Computed values

crystal  space group  system  theory  result  experiment
V2WO7  P21  -  r2SCAN+U+rVV10  volumetric mass density 6.31 g/cm³; formation energy with respect to competing phases 33 meV/atom  V2WO7 (monoclinic, C2): density 5.41 g/cm³ (directly measured, not X-ray)
Sc4Ge2As9  P-3m1  -  r2SCAN+rVV10  volumetric mass density 5.38 g/cm³; crystal binding energy relative to isolated atoms 4.28 eV per atom; electronic density of states at the Fermi level N(EF) 0.235 per eV per atom  -
Mo2Se5  P1  -  r2SCAN+rVV10  volumetric mass density 6.34 g/cm³; formation energy with respect to competing phases 25 meV/atom; crystal binding energy relative to isolated atoms 4.27 eV per atom  -
CoFe4B12N12Se3S2  C2/m  -  r²SCAN  volumetric mass density 3.27 g/cm³; formation energy with respect to competing phases 32 meV/atom; crystal binding energy relative to isolated atoms 6.04 eV per atom  -
ZnSc2CrO6  R3  -  r2SCAN+U  volumetric mass density 4.69 g/cm³; formation energy with respect to competing phases 107 meV/atom  -
YReNSeF2  P-1  -  r2SCAN+rVV10  volumetric mass density 6.88 g/cm³; formation energy with respect to competing phases 97 meV/atom; crystal binding energy relative to isolated atoms 5.92 eV per atom  -
YCr2As3  I4/mmm  -  r2SCAN+rVV10  volumetric mass density 4.76 g/cm³; formation energy with respect to competing phases 441 meV/atom; crystal binding energy relative to isolated atoms 3.95 eV per atom; electronic density of states at the Fermi level N(EF) 0.21 per eV per atom  -
UMnIrSn  F-43m  -  r²SCAN  volumetric mass density 12.96 g/cm³; formation energy with respect to competing phases 197 meV/atom; crystal binding energy relative to isolated atoms 5.07 eV per atom; electronic density of states at the Fermi level N(EF) 0.32 per eV per atom  -
Cu2AgP2  P1  -  r2SCAN+rVV10  volumetric mass density 6.42 g/cm³; formation energy with respect to competing phases 87 meV/atom; crystal binding energy relative to isolated atoms 3.73 eV per atom; electronic density of states at the Fermi level N(EF) 0.12 per eV per atom  -
AgGa  Pnma  non-spin-polarized  r²SCAN  volumetric mass density 8.45 g/cm³; crystal binding energy relative to isolated atoms 2.84 eV per atom; electronic density of states at the Fermi level N(EF) 0.228 per eV per atom  -
Al2GeSiTe6  R-3  -  r2SCAN+rVV10  volumetric mass density 5.23 g/cm³; formation energy with respect to competing phases -3 meV/atom; crystal binding energy relative to isolated atoms 3.45 eV per atom  -
orthorhombic potassium cyanide  Pmmn  -  r²SCAN  volumetric mass density 1.60 g/cm³; formation energy with respect to competing phases 121 meV/atom; crystal binding energy relative to isolated atoms 4.79 eV per atom  KCN (Fm-3m): density 1520 kg/m³ (289 K)